Calculated properties

We ran HISS on interstitial H near the interface of Al2SiO5 on GaN(0001) (3.3 Å into the amorphous Al2SiO5 from interface 2, the N face, (000-1), of GaN against Al2SiO5, bonded to 1 O at charge +1, bonded to 2 Al at charge -1, Fermi level at the VBM of GaN, against H2 molecules) (remark: one site in one model; not checked against measurements) and found that its formation energy for a defect charge of +1 is -3.20 eV and its formation energy for a defect charge of 0 is 2.43 eV. When SiH2SiH2/PF3-covered δ-Ni2Si(100) (b < a < c, Ni-terminated, 2.9 PF3/nm²) (surface cell area 1.05 nm²) is calculated with r2SCAN+rVV10//rev-vdW-DF2 (remark: the same calculation in rev-vdW-DF2 missed its lab check on clean surfaces; the layer rearranges into a higher form than its reference, and a lower one may exist), the energy of formation from SiH4(g) and H2(g) is -2.44 eV and the ΔΔE_ads vs. clean surface (positive = weaker binding) is 0.36 eV. We ran HSE06 on a near-interface V_Ga for SiO2 on polar-face GaN (5.9 Å into GaN from interface 1, Ga-face (0001) GaN against SiO2, site bonded to 4 N, E_F at the GaN VBM, μ_Ga from α-Ga) (remark: one site in one model; the defect moves or rebonds away from this site; not converged with the cell's size; an unsure charge correction; a hybrid's energy for a metal is a doubtful reference; not checked against measurements) and found that its formation energy for a defect charge of +4 is 5.09 eV and its formation energy for a defect charge of +3 is 5.26 eV. When C2H5 adsorbed on I-precovered Rh(111) with 5.0 I atoms per nm² (surface cell area 1.01 nm²) is calculated with rev-vdW-DF2 (remark: this method missed its lab check on clean surfaces), the energy of formation from CH4(g) and H2(g) is 1.52 eV and the ΔΔE_ads vs. clean surface (positive = weaker binding) is 0.57 eV.